Calculations on lutetium oxide chloride (LuOCl) (P4/nmm) with DFT (PBE) yield a wavenumber of the lowest-lying optical phonon at the Brillouin zone centre (negative if imaginary) of 53.79 cm^-1, a mean high-frequency relative permittivity of 3.670 and a long-wavelength refractive index n$_∞$ averaged over polarisation directions of 1.916.
With MACE-MPA-0 (machine-learned potential), we obtain for Sc$_2$LaAlO$_6$ (R3) a wavenumber of the lowest-lying optical phonon at the Brillouin zone centre (negative if imaginary) of 79.78 cm^-1.